Calculated properties

F6 Ga1 K2 Li1 [#225], Fᵢ center by hybrid DFT (HSE06) → E(1+/0) - E_VBM 1.15 eV, E_CBM - E(1+/0) 7.88 eV, E(0/1−) - E_VBM 3.46 eV, E_CBM - E(0/1−) 5.57 eV
ordered Ga₀.₅Al₀.₅Sb [#160], C_Sb center, on the 3a site, fractional coordinates 0, 0, 0.12 by r2SCAN+rVV10 with HSE06 band edges → E(0/1−) - E_VBM 0.03 eV, E_CBM - E(0/1−) 1.02 eV